CoPtPd2Si5 (P3m1), -1.5% uniaxial strain parallel to [0001] / HSE06 / density of states within about 0.2 eV of the Fermi energy 0.283 states/eV per atom / total energy per atom referenced to zero strain 1.278 meV atom⁻¹ / uniaxial stress (tension positive) -1.772 GPa
Hf2MnNi3 (R-3m) / PBEsol / density of states within about 0.2 eV of the Fermi energy 0.874 states/eV per atom / spin polarization near the Fermi level -35.11 % / highest spin moment of any atom 2.235 μ_B
Nb3Ru4In (R-3m) / PBEsol / density of states within about 0.2 eV of the Fermi energy 1.009 states/eV per atom / GH 37.57 GPa / Young's modulus E in the Hill approximation 107.0 GPa / elastic stiffness coefficient c11 337.3 GPa / elastic stiffness coefficient c12 195.0 GPa / elastic stiffness coefficient c13 171.1 GPa
La2Ru3CoPb4 (P-4m2) / optB88-vdW / density of states within about 0.2 eV of the Fermi energy 0.654 states/eV per atom
PtCuPTe2 (Cmc21) / optB88-vdW / density of states within about 0.2 eV of the Fermi energy 0.290 states/eV per atom
NbRh3 (P63/mmc) / HISS+SOC / density of states within about 0.2 eV of the Fermi energy 0.447 states/eV per atom
Hg7Cu (I4/mmm) / r²SCAN (remark: doubtful: it relaxed to a cell whose proportions differ from the given one's by over 8%) / density of states within about 0.2 eV of the Fermi energy 0.324 states/eV per atom
ScZrP2 (R-3m), -1.2% uniaxial strain parallel to [0001] / optB88-vdW / density of states within about 0.2 eV of the Fermi energy 0.396 states/eV per atom / ⟨vF⟩ 5.987 10⁵ m/s
PdS2 (Pnnm), +3.6% biaxial strain in the (100) plane / r²SCAN / density of states within about 0.2 eV of the Fermi energy 0.550 states/eV per atom / avg. in-plane stress (+ = tension) 4.205 GPa
SrPtCuZn (R3m) / PBEsol / density of states within about 0.2 eV of the Fermi energy 0.361 states/eV per atom / ⟨vF⟩ 6.156 10⁵ m/s / GH 28.13 GPa / Young's modulus E in the Hill approximation 73.69 GPa / elastic stiffness coefficient c11 145.6 GPa / elastic stiffness coefficient c12 67.01 GPa
PtAuIn3 (P2/m) / BLYP / density of states within about 0.2 eV of the Fermi energy 0.313 states/eV per atom
Fe4PtPdNi2 (Cmmm), at 10 GPa / LDA / density of states within about 0.2 eV of the Fermi energy 0.746 states/eV per atom / spin polarization near the Fermi level -10.22 % / highest spin moment of any atom 2.524 μ_B / magnetocrystalline anisotropy energy (MAE, easy axis positive) -0.027 meV atom⁻¹ / K_MCA (> 0 for an easy axis) -0.378 MJ/m³ / mL (most magnetic element) 0.057 μ_B
MoAs2 (Cmc21), (001) biaxial strain, ε = -1% / SCAN / density of states within about 0.2 eV of the Fermi energy 0.158 states/eV per atom
BaGdS2 (R-3m), -3.6% biaxial strain in (0001), no Poisson relaxation / r²SCAN / density of states within about 0.2 eV of the Fermi energy 0.346 states/eV per atom / ⟨vF⟩ 6.571 10⁵ m/s / spin polarization near the Fermi level -5.58 % / highest spin moment of any atom 6.798 μ_B
SrCaPd2Sn4Si2 (C2), on the lattice of SrCaPd2Ga4Si2 / HSEsol / density of states within about 0.2 eV of the Fermi energy 0.310 states/eV per atom
Fe2Co3Pd4 (C2/m) / HISS / density of states within about 0.2 eV of the Fermi energy 0.292 states/eV per atom / spin polarization near the Fermi level -42.40 % / highest spin moment of any atom 3.451 μ_B
BaZnCd6 (P4/mmm), -1% biaxial strain in the (110) plane / HSE06 / density of states within about 0.2 eV of the Fermi energy 0.435 states/eV per atom / total energy per atom referenced to zero strain 1.354 meV atom⁻¹ / avg. in-plane stress (+ = tension) -0.736 GPa
YZnAl (P63/mmc), (0001) biaxial strain, ε = -3.6% / vdW-DF-cx (remark: doubtful: the average over energy may be far from the value at the Fermi level itself, and can even change the other way) / density of states within about 0.2 eV of the Fermi energy 0.599 states/eV per atom
Ba2TcS4 (I4/mmm) / PBEsol / density of states within about 0.2 eV of the Fermi energy 0.469 states/eV per atom
HfZrTaSe6 (R3) / optB88-vdW / density of states within about 0.2 eV of the Fermi energy 0.434 states/eV per atom
TiSnS2Se2 (C2/m), (100) biaxial strain, ε = +0.8% / HSE06 / density of states within about 0.2 eV of the Fermi energy 0.113 states/eV per atom
Hf3TaBi2As2 (P3m1) / optB88-vdW / density of states within about 0.2 eV of the Fermi energy 0.376 states/eV per atom
TaRhAuZn (I-4m2) / LDA+SOC / density of states within about 0.2 eV of the Fermi energy 0.962 states/eV per atom / ⟨vF⟩ 2.219 10⁵ m/s
NiS2 (P63mc) / HISS / density of states within about 0.2 eV of the Fermi energy 0.172 states/eV per atom
Ca2Pd2Sn3Pb (Cm) / PBEsol / density of states within about 0.2 eV of the Fermi energy 0.367 states/eV per atom
TiAl3-type Pd3In (I4/mmm) / LDA / density of states within about 0.2 eV of the Fermi energy 0.451 states/eV per atom / ⟨vF⟩ 5.814 10⁵ m/s
BaSr2Ca3 (P4/mmm), (100) biaxial strain, ε = +1% / r²SCAN+D3(BJ) / density of states within about 0.2 eV of the Fermi energy 1.440 states/eV per atom / total energy per atom referenced to zero strain 0.184 meV atom⁻¹ / avg. in-plane stress (+ = tension) 0.003 GPa
Ag7Zn3 (C2/m), (001) biaxial strain, ε = -2% / PBEsol / density of states within about 0.2 eV of the Fermi energy 0.247 states/eV per atom / total energy per atom referenced to zero strain 5.256 meV atom⁻¹ / avg. in-plane stress (+ = tension) -2.583 GPa
YFe2Sn2 (I4/mmm), lattice fixed to that of YPd2Sn2 / r²SCAN / density of states within about 0.2 eV of the Fermi energy 0.715 states/eV per atom / spin polarization near the Fermi level -55.57 % / highest spin moment of any atom 2.916 μ_B
PtPd5 (C2/m) / r²SCAN / density of states within about 0.2 eV of the Fermi energy 2.001 states/eV per atom
TaTiCo6 (Pmm2), +2% biaxial strain in (001), no Poisson relaxation / PBEsol / density of states within about 0.2 eV of the Fermi energy 1.161 states/eV per atom / spin polarization near the Fermi level -53.77 % / highest spin moment of any atom 1.025 μ_B / total energy per atom referenced to zero strain 15.12 meV atom⁻¹ / avg. in-plane stress (+ = tension) 9.991 GPa
MnFe2Sn3 (Cmmm) / LAK / density of states within about 0.2 eV of the Fermi energy 0.529 states/eV per atom / spin polarization near the Fermi level -16.63 % / highest spin moment of any atom 3.397 μ_B